First-principles data

Calculations on a (110)-oriented PtY5Zn4 surface (space group P4/mmm) (10.0 Å thick film) with BEEF-vdW yield a work function Φ of 3.58 eV. With DFT-PBEsol, we obtain for the (110) surface of CaZn2Al2 (space group P4/nmm) (4.1 Å film) a computed VBM–CBM gap of 0.00 eV. Calculations on the neutral palladium vacancy (VPd) in CuIn4Pd (space group I422) (24-atom host supercell, chemical potentials taken from the elemental phases) with AM05 (remark: doubtful: it includes the strain energy of another functional's geometry) yield a ΔE_f of 1.63 eV. Calculations on a (10-11)-oriented Sc2Se surface (space group P63/mmc) (8.9 Å thick film) with DFT-r2SCAN yield a DOS within ~0.2 eV of E_F of 1.044 states/eV per atom. With DFT-r2SCAN, we obtain for Cu3O4Sr (space group Cmmm) a DOS within ~0.4 eV of E_F of 0.043 states/eV per atom, a spin polarisation of the electronic states near the Fermi level of 44.76 % and a maximum site-projected spin moment of 0.573 μB. Calculations on the neutral scandium vacancy (VSc) (site 2 of 3) in ordered Sc0.75In0.125Al0.125N (space group P-42m) (calculated in a cell of 32 atoms) with DFT-r2SCAN (remark: doubtful: two programs disagree under PBEsol) yield a total spin magnetic moment of the cell of 0.999 μB. With PET-OMAD-S (machine-learned potential), we obtain for LiBa3SrB3N6 (space group R-3m) a θ_D^el of 365.9 K. With DFT-r2SCAN, we obtain for ordered TiSi1.25Ge0.75 (space group Cm) a Si–neighbour distance averaged over the 8 closest atoms of 2.628 angstrom and a Ge–neighbour distance averaged over the 8 closest atoms of 2.637 angstrom. Calculations on the neutral gallium self-interstitial (Ga_{i}) in GaSeZr (space group P4/nmm) (24-atom host supercell, chemical potentials taken from the elemental phases) with DFT-PBEsol yield a ΔE_f of 0.77 eV. Calculations on a (010)-oriented Hf2In3Zr surface (space group Cmmm) (6.6 Å thick film) with WC (remark: doubtful: it includes the strain energy of another functional's geometry) yield a surface energy per unit area of 1.53 J/m2. With DFT-HSE06, we obtain for a tin-on-phosphorus substitution (SnP) (site 3 of 5) in ordered In0.75Al0.25P0.625As0.375 (space group P1) (site fraction 1/10) (remark: doubtful: it includes the strain energy of another functional's geometry) a ΔE_sub of 1.96 eV. Calculations on the (100) surface of EuSnF7 (space group P21) (11.8 Å film) with DFT-HSE06 yield an ionization potential of 10.77 eV. Calculations on CGe2Si6Sn3 (space group C2) with DFT-r2SCAN yield a formation energy from the elements of 0.26 eV per atom. With DFT (LDA), we obtain for a (110) film of Rb2MnCu2Te4 (about 8 Å thick (on the ordered crystal's own axes), with S for the outermost Te) a magnetic moment per atom of 0.33 μB per atom. Calculations on the (110) surface of Nb5Mo4Fe (space group P4/mmm) (9.0 Å film) with DFT-PBEsol (remark: doubtful) yield a DOS within ~0.2 eV of E_F of 0.894 states/eV per atom. With PBEsol+DMFT, we obtain for Al5CuLaMo (space group C2) a max. long-lived d moment (PM state) of 0.198 μB, a largest instantaneous d-electron local moment of 1.731 μB and a quasiparticle mass renormalization of 1.077. Calculations on the neutral silicon vacancy (VSi) (5-fold site) in OsSi3Th (space group I4mm) (25-atom host supercell, chemical potentials taken from the elemental phases) with r²SCAN-L (remark: doubtful: it includes the strain energy of another functional's geometry) yield a ΔE_f of 1.70 eV. With N12, we obtain for Rh5SiZn4 (space group P4/mmm) a DOS within ~0.2 eV of E_F of 0.407 states/eV per atom. Calculations on a (100)-oriented CGe2Mn2Zr2 surface (space group I4/mmm) (9.5 Å thick film) with HSE03 yield a DOS within ~0.2 eV of E_F of 0.445 states/eV per atom, a spin polarisation of the electronic states near the Fermi level of -14.92 % and a maximum site-projected spin moment of 3.949 μB. With HSE12s, we obtain for Co substituting for Fe (next to 4 Fe, 3 Ni and 5 Pt) in Fe5Pt4Ni4 (space group P-1) (1 in 10) a DOS within ~0.4 eV of E_F of 0.287 states/eV per atom, a spin polarisation of the electronic states near the Fermi level of -23.70 %, a total spin magnetic moment of the cell of 43.48 μB and a maximum site-projected spin moment of 3.651 μB. Calculations on a nitrogen-on-carbon substitution (NC) (site 3 of 5) in C5Nb2Si3 (space group P3m1) (site fraction 1/20) with DFT-r2SCAN yield a unit-cell parameter a of 3.169 angstrom, a unit-cell edge length c of 13.62 angstrom, an average bond length at the dopant site (4 nearest neighbors) of 1.976 angstrom and a relative change in volume per atom of -0.425 %. Calculations on PtV7 (space group I4/mmm) with DFT-PBEsol yield a cell volume per atom of 13.1 Å^3/atom. With r²SCAN+D3(BJ), we obtain for HfS2Sn2Te4 (space group Cm) a DOS within ~0.4 eV of E_F of 0.405 states/eV per atom. Calculations on the (110) surface of NbMnIrAl (space group F-43m) (6.4 Å film) with HISS (remark: doubtful: it includes the strain energy of another functional's geometry) yield a surface energy per unit area of 1.67 J/m2.